First-principles data

Compound, Space group, System, Theory, Shortest F-Cu distance [Å], Displacement of F off the lattice site [Å]
Cu, Fm-3m, "Mg-F pair (Mg on Cu's site and F on Cu's site), 108-site supercell, 4.25 Å apart, on lattice sites 4.37 Å apart, sharing 2 host neighbours", r²SCAN, 2.25, 0.44